amorphous InGaZnO4, Ga atom (bonded to 4 O; 3.16 Å from the defect) at interstitial H (charge -1; as a hydroxyl; nearest metals Ga at 2.5 Å, Ga at 2.7 Å, In at 2.8 Å, Ga at 3.2 Å and Zn at 3.2 Å) by r2SCAN meta-GGA (remark: not checked against measurements; a learned potential made the glass; it may ionize in a larger cell; metals trap two of the electrons, and in HSE06 such forms are almost never as stable as charge +1; includes a lasting rearrangement of the glass; without the cell's charged background, about 0.2 eV higher per unit of positive charge; with the core hole its sign may differ) => initial-state Ga 1s core-level binding energy shift relative to the Ga average in the defect-free film 0.05 eV, initial-state Ga 1s core-level binding energy shift relative to the same atom in the defect-free structure 0.13 eV